Simulation summary

Compound  Case  Functional  Bond-averaged d(Zn–host) for Zn in the surface atomic layer [Å]  ⟨d(Zn–host)⟩ for Zn in atomic layer 2 [Å]  Bond length averaged over all bonds from a third-atomic-layer Zn atom to the host lattice [Å]  Mean Zn–host nearest-neighbor distance in the fourth atomic layer [Å]  Mean Zn-host bond distance (Zn in the 6th atomic layer) [Å]
−3.0% biaxially strained clean GaAs(110)  neutral Zn atom on Ga's site, 1.27 nm² surface cell  r2SCAN+rVV10  2.39  2.45  2.40  2.40  2.39